First-principles data

formula & case & functional & remark & result \\
\hline
O vacancy with added H and F near the interface of amorphous Al$_{2}$O$_{3}$ on amorphous InGaZnO$_{4}$ & d$_{int}$ = 1.2 Å (in a-Al$_{2}$O$_{3}$, from interface #1) & HSE06 & one site in one model; includes a wider rearrangement of the stack; a lower structure may be missing; not checked against measurements & binding energy (positive if bound) relative to a free H atom and a free F atom (charge +2 before and after) 7.03 eV; binding energy (positive if bound) relative to a free H atom and a free F atom (Fermi level at the VBM of amorphous InGaZnO4) 7.03 eV; binding energy (positive if bound) relative to a free H atom and a free F atom (Fermi level at mid-gap of amorphous InGaZnO4) 7.03 eV; binding energy (positive if bound) relative to a free H atom and a free F atom (Fermi level at the CBM of amorphous InGaZnO4) 7.03 eV \\
O vacancy with added H and F near the a-SiO$_{2}$/a-InGaZnO$_{4}$ interface (model 2) & d$_{int}$ = 5.7 Å (in a-SiO$_{2}$, from interface #1) & HSE06 & one site in one model; not checked against measurements & binding energy (positive if bound) relative to a free H atom and a free F atom (charge 0 before and after) 7.92 eV; binding energy (positive if bound) relative to a free H atom and a free F atom (Fermi level at the VBM of amorphous InGaZnO4) 4.64 eV; binding energy (positive if bound) relative to a free H atom and a free F atom (Fermi level at mid-gap of amorphous InGaZnO4) 7.26 eV; binding energy (positive if bound) relative to a free H atom and a free F atom (Fermi level at the CBM of amorphous InGaZnO4) 7.92 eV \\
O vacancy with added H and F near the interface of amorphous HfO$_{2}$ on amorphous In$_{2}$O$_{3}$ & d$_{int}$ = 0.6 Å (in a-In$_{2}$O$_{3}$, from interface #1) & HSE06 & one site in one model; a lower structure may be missing; its depth differs with its charge; not checked against measurements & binding energy (positive if bound) relative to a free H atom and a free F atom (charge +2 before and after) 7.92 eV; binding energy (positive if bound) relative to a free H atom and a free F atom (Fermi level at the VBM of amorphous In2O3) 7.92 eV; binding energy (positive if bound) relative to a free H atom and a free F atom (Fermi level at mid-gap of amorphous In2O3) 7.92 eV; binding energy (positive if bound) relative to a free H atom and a free F atom (Fermi level at the CBM of amorphous In2O3) 7.92 eV \\